Computed values

Compound & Space group & Case & Method & Result \\
\hline
Y6C3S & P2_1/m & - & r²SCAN & saturation magnetisation μ_0M_s 0.008 T; Fermi-level spin polarization -27 % \\
La2IrO5 & I4/m & 193Ir Mössbauer spectrum & r²SCAN & Ir isomer shift relative to Ir metal 0.78 mm/s \\